First-principles data

Calculations on cubic Nb3Pt(111) on rhombohedral YOF(0001) with r2SCAN+rVV10 yield a shortest distance across the interface of 2.19 Å and an interface dipole Δ of 0.88 eV. Calculations on a Be4B/ZnO(10-10) Schottky contact with r2SCAN meta-GGA yield an interface energy per unit area of -1.93 J m⁻². Calculations on Ag3In on 4H-SiC(0001) with r2SCAN with HSE06 band edges (remark: this method failed its lab check) yield a φBn of 1.54 eV and a φBp of 1.60 eV. Calculations on the hexagonal WN(10-10)/orthorhombic AlInN2(010) [wurtzite (10-10)] contact with r2SCAN+rVV10 with HSE06 band edges (remark: this method failed a lab check: a barrier's change between two metals on one substrate) yield a φBn of 0.04 eV and a φBp of 2.48 eV. Calculations on orthorhombic ZrSi(001) on orthorhombic TiSi(110) with r2SCAN+rVV10 yield an interface separation energy of 2.58 J m⁻², a shortest distance across the interface of 2.40 Å and a work function difference (film minus the substrate) of -0.52 eV. Calculations on Pm-3n V3Si(100) on Fm-3m Cs2TeCl6(100) with r2SCAN+rVV10 with HSE06 band edges (remark: this method failed a lab check: a barrier's change between two metals on one substrate) yield a φBn of 1.45 eV and a φBp of 1.74 eV. Calculations on orthorhombic HfGeTe4(010) deposited on cubic SrO(100) with r2SCAN+rVV10 with HSE06 band edges yield a valence band step from the substrate to the film of 1.23 eV and a conduction band step from the substrate to the film of -2.89 eV. With dielectric-dependent PBE0, we obtain for an amorphous Hf0.6Mg0.4O1.6 gate dielectric on ML WS2 (remark: a learned potential made the glass; this method failed its lab check) a calculated insulator bandgap Eg of 6.237 eV.